Within r²SCAN, Y₃Mg₄ [P6₃/m, no. 176] is found to have an average volume of yttrium atoms by Bader partitioning of 25.8 Å3 and an average volume of magnesium atoms by Bader partitioning of 26.6 Å3.

Within HSE, Ba₃PdAs₄ [Immm, no. 71] is found to have a calculated band gap E_g of 0.20 eV.

Pb₂Cu(OH)₂Br₃ [I4₁/acd, no. 142] was studied in r²SCAN+rVV10, where its shortest O–H distance equals 0.97 Å, its shortest Pb–O distance equals 2.39 Å and its shortest Cu–Br distance equals 2.43 Å.

Within r²SCAN+rVV10, Cs₂CdPH [P2₁/m, no. 11] is found to have an unsigned quadrupole coupling constant (QCC) of H of 0.030 MHz and a highest pure quadrupole resonance frequency of hydrogen of 0.023 MHz.

Within r²SCAN+rVV10, CsCl-type strontium monotelluride [Pm3̄m, no. 221] is found to have a band-gap shift per unit pressure of -41.5 meV/GPa, a calculated slope of E_g versus the natural logarithm of volume of 1.66 eV, a calculated hydrostatic deformation potential of the lowest direct gap (dE/d ln V) of 1.66 eV and a bulk modulus −V(∂P/∂V) of 40.1 GPa. Measurements on SrTe (Fm-3m) find a bulk modulus of 40 GPa.

LaOs₂B₂ [Fddd, no. 70] was studied in r²SCAN, where its shear elastic modulus equals 66.4 GPa, its modulus of elasticity equals 179 GPa, its Poisson's ratio equals 0.35, its volumetric mass density equals 11.7 g/cm3, its bulk modulus −V(∂P/∂V) equals 198 GPa and its universal anisotropy factor A_U equals 0.63.

YRh₃C [Pm3̄m, no. 221] was studied in r²SCAN, where its shear elastic modulus equals 82.2 GPa, its modulus of elasticity equals 218 GPa, its Poisson's ratio equals 0.33, its volumetric mass density equals 9.51 g/cm3, its bulk modulus −V(∂P/∂V) equals 213 GPa and its universal anisotropy factor A_U equals 0.00.

Within r²SCAN, Sr₂Cu₄AlSi [P3̄m1, no. 164] is found to have an unsigned quadrupole coupling constant (QCC) of Al of 14.4 MHz, a highest pure quadrupole resonance frequency of aluminum of 4.32 MHz, a principal EFG component V_zz at the Si site of 1.47 ×10²¹ V/m² and an asymmetry parameter of the electric field gradient at Si of 0.00.

InTa₄Te₆Se₂ [Imm2, no. 44] was studied in r²SCAN+rVV10, where its E_hull equals 4 meV/atom, its cohesive energy E_c equals 4.88 eV atom⁻¹, its volumetric mass density equals 8.43 g/cm3 and its formation energy with SOC equals -0.537 eV atom⁻¹.

Fe₄Ni₅ [Immm, no. 71] was studied in r²SCAN, where its formation energy per atom equals -0.02 eV atom⁻¹.

Li2Cd2O3 [C2/m] was studied in r²SCAN, where its calculated direct band gap equals 1.00 eV.

Within r²SCAN+rVV10, AlPNCl₅ [P1̄, no. 2] is found to have a m_e* along [101̄] of 1.8 m₀, an electron effective mass at 10° from the normal to the ac plane of 22 m₀ and an effective mass m_n* for electrons 16° away from [101] of 29 m₀.